Calculated properties

Compound	Space group	System	Theory	Remark	Equilibrium activation energy of diffusion by N vacancies, from its most stable site (Nb-rich) [eV]	Equilibrium activation energy of diffusion by N vacancies, from its most stable site (N-rich) [eV]
NbN	P-6m2	dissolved Ge, rich limits set by the pure elements or spontaneous vacancies, ignoring other compounds	r²SCAN	this method missed its lab check; this route is in doubt	5.62	12.59